Computed values

AuCuK2F6 (I4/mmm)
functional: DFT-PBEsol
density of states within about 0.2 eV of the Fermi level: 0.178 states/eV per atom

Ag3Cl5 (C2/m)
functional: DFT-PBEsol
density of states within about 0.2 eV of the Fermi level: 0.296 states/eV per atom

In3CuZr4 (P4/mmm)
functional: DFT-PBEsol
density of states within about 0.2 eV of the Fermi level: 0.603 states/eV per atom
shear modulus (Hill average): 52.84 GPa
Young's modulus (Hill average): 136.5 GPa
elastic constant C11: 171.5 GPa
elastic constant C12: 64.79 GPa
elastic constant C13: 87.96 GPa

SnCd2SiAs4 (I-42m)
functional: r²SCAN+rVV10
density of states within about 0.2 eV of the Fermi level: 0.059 states/eV per atom

Co3Rh (P-6m2), -1% uniaxial strain along [0001]
functional: DFT (LDA)
density of states within about 0.2 eV of the Fermi level: 1.351 states/eV per atom
mean Fermi velocity: 2.512 10⁵ m/s
spin polarisation near the Fermi level: 1.20 %
largest spin moment on one atom: 1.623 μB

hexagonal AlPdGd
functional: DFT-r2SCAN
density of states within about 0.2 eV of the Fermi level: 0.620 states/eV per atom
spin polarisation near the Fermi level: 8.17 %
shear modulus (Hill average): 35.64 GPa
Young's modulus (Hill average): 95.22 GPa
elastic constant C11: 130.8 GPa
elastic constant C12: 65.33 GPa

Al2PtIrMg4 (P-6m2), +2% biaxial strain in the (0001) plane
functional: r²SCAN+rVV10
density of states within about 0.2 eV of the Fermi level: 0.487 states/eV per atom

Ti2W3Ta3 (Immm), at 16 GPa
functional: DFT-r2SCAN
density of states within about 0.2 eV of the Fermi level: 0.954 states/eV per atom